PW91 predicts that a 2D sheet of SnPbCl$_4$ (uniaxial strain of +4% parallel to the shortest primitive vector, no Poisson relaxation) has a calculated E$_g$ of 2.40 eV.
GGA-PBEsol gives M'-LuTaO4 (P2/c) an electron band mass of 1.85 m₀.